Calculated properties

compound & space group & case & theory & remark & result \\
\hline
amorphous Ta2O5 with 4.7 OH per nm² & - & reaction Mo(cht)(CO)3 → Mo(cht)(CO)2* + CO (Mo(cht)(CO)3 = tricarbonyl(cycloheptatriene)molybdenum), 1.27 nm² cell, gas at 10 Pa & transition-state theory on r2SCAN+rVV10 & this method missed its lab check on sticking probabilities; one patch of a glass that a learned potential made; other bonds change too; the slab has a lower form & log10(r_net / s⁻¹) per site at 150 °C, competing reactions neglected -6.3; log10(r_net / s⁻¹) per site at 250 °C, competing reactions neglected -4.8; log10(r_net / s⁻¹) per site at 350 °C, competing reactions neglected -4.5; log10(r_net / s⁻¹) per site at 450 °C, competing reactions neglected -4.2 \\
rhombohedral Ni3AuSi6 & R-3m & r2SCAN-optimized geometry & r2SCAN + Boltzmann transport with a constant mean free path & not checked against measurements & transverse Lorentz-force magnetoresistance Δρ/ρ (mean over three axes, B × MFP = 100 T nm) 1.3 %; transverse Lorentz-force magnetoresistance Δρ/ρ (mean over three axes, B × MFP = 1000 T nm) 49 %; orbital Δρ_∥/ρ_0 averaged over three axes at Bℓ = 100 T·nm 1.1 %; orbital Δρ_∥/ρ_0 averaged over three axes at Bℓ = 1000 T·nm 33 % \\